First-principles data

Calculations on CsCl-type LaIn [No. 221] with BEEF-vdW yield a mean atomic volume of 31.5 A^3/atom.